Computed values

At the r2SCAN meta-GGA level, Cu₂HgSiSe₄ (I4̄2m) shows a net magnetization of 0.00 μB per atom.
At the DFT (PBEsol) level, Sr2Zr11CdAl2Bi2 (I4/mmm) shows a net magnetization of 0.00 μB per atom.
According to r2SCAN meta-GGA, NaMnSi2O6 (C2/c) has a net magnetization of 0.40 μB per atom.
At the r2SCAN meta-GGA level, MnBeZn₁₄Ge₁₆As₂₄P₈ (P1) shows a net magnetization of 0.00 μB per atom.
According to r2SCAN meta-GGA, BiRuSe (P21/c) has a net magnetization of 0.00 μB per atom.
At the r2SCAN meta-GGA level, KCuSc2Se4 (Cmcm) shows a net magnetization of 0.00 μB per atom.
At the r2SCAN+rVV10 level, Al13O9 (Pmc21) shows a net magnetization of 0.00 μB per atom.
According to r2SCAN meta-GGA, AgSb2O6 (Imma) (remark: the magnetic order is undecided) has a net magnetization of 0.11 μB per atom.
According to HSEsol, magnesium sulfate (MgSO₄) (I4̄) has a net magnetization of 0.00 μB per atom.
According to DFT (PBEsol), Hf₃Re₃N (Fd3̄m) has a net magnetization of 0.00 μB per atom.
At the r2SCAN meta-GGA level, FeNi₂Te (Cmcm) shows a net magnetization of 1.03 μB per atom.
According to r2SCAN+rVV10, GdBi₁₅Te₁₅Se₁₆S (P1) (remark: the magnetic order is undecided) has a net magnetization of 0.15 μB per atom.
According to r2SCAN+U+rVV10, Ni6Mo2Sb2O17 (R32) (remark: the magnetic order is undecided) has a net magnetization of 0.00 μB per atom.
According to r2SCAN+rVV10, CuCd3 (P63/mmc) has a net magnetization of 0.00 μB per atom.
At the r2SCANh level, Hf₂TiO₆ (P4₂/mnm) shows a net magnetization of 0.00 μB per atom.
According to HSE06+D3, AuInS₂ (P4₂/m) has a net magnetization of 0.00 μB per atom.